a-SiO2 (4.1 OH/nm²), reaction O-H* + Ru(dmbd)(CO)3 → O-Ru(CO)3(dmbd·H)* (Ru(dmbd)(CO)3 = tricarbonyl(2,3-dimethylbutadiene)ruthenium) at a full inhibitor layer of butylphosphonic acid (bound by BuPO3H2 + OH* → PC4H10O3* + H2O; 3.4 per nm²), less one molecule per cell,, in-plane cell area 1.45 nm², pressure of the gas 10 Pa; transition-state theory on optB88-vdW//r²SCAN+rVV10 (remark: not checked against measurements; an unconfirmed saddle; one patch of a glass that a learned potential made; the product can fall back, so it assumes a further step that takes 1 s; the slab has a lower form; with estimated vibrations); log10 of the net rate per site in s⁻¹, ignoring competing reactions (150 °C): -13.1; log10 of the net rate per site in s⁻¹, ignoring competing reactions (250 °C): -13.3; log10 of the net rate per site in s⁻¹, ignoring competing reactions (350 °C): -13.4
β-Si3N4(0001) with 6.0 OH and 6.0 NH per nm², reaction O-H* + Hf(OiPr)4 → O-Hf(OiPr)3* + iPrOH (Hf(OiPr)4 = tetraisopropoxohafnium), 1.50 nm² cell, gas at 10 Pa; transition-state theory on rev-vdW-DF2//r²SCAN+rVV10 (remark: this method missed its lab check on sticking probabilities; the slab has a lower form); log10 of the net rate per site in s⁻¹, ignoring competing reactions (150 °C): 4.1; log10 of the net rate per site in s⁻¹, ignoring competing reactions (250 °C): 4.0; log10 of the net rate per site in s⁻¹, ignoring competing reactions (350 °C): 3.3; log10 of the net rate per site in s⁻¹, ignoring competing reactions (450 °C): 2.3
clean (0001) surface of ruthenium, reaction [C4H7O]* + HfCp(NMe2)3 → NMe2* + [C4H7O]Hf(C5H5)(NMe2)2* (HfCp(NMe2)3 = (cyclopentadienyl)tris(dimethylamido)hafnium) at a full inhibitor layer of butanal (bound by butanal → C4H7O* + ½ H2; 3.8 per nm²), less one molecule per cell,, in-plane cell area 1.57 nm², pressure of the gas 10 Pa; transition-state theory on r²SCAN+rVV10 (remark: not checked against measurements; from a constrained structure, not a true saddle; the product can fall back, so it assumes a further step that takes 1 s; with estimated vibrations); log10 of the net rate per site in s⁻¹, ignoring competing reactions (150 °C): -4.3; log10 of the net rate per site in s⁻¹, ignoring competing reactions (250 °C): -5.6; log10 of the net rate per site in s⁻¹, ignoring competing reactions (350 °C): -7.9